First-principles data

Q: What does HSE06 hybrid DFT give for a defect pair of an interstitial Cu atom and a La dopant on a Hf site in monoclinic HfO₂ (charge +1, spin 1/2, about C1 symmetry, nucleus: Cu with 4 O at 1.91 to 1.92 Å and 2 Hf at 2.56 Å, part of the defect and with the most spin) (remark: transition-metal guests' couplings missed their lab check; much of the isotropic part may be the PAW potential's error; the orbital term is left out, and may be large)?
A: The ⁶³Cu A-tensor eigenvalue with the smallest absolute value is -121 MHz, the middle-magnitude principal ⁶³Cu HFCC is -123 MHz, the largest-magnitude principal value of the ⁶³Cu hyperfine tensor is -888 MHz and the ⁶³Cu Fermi contact term due to core polarisation is -190 MHz.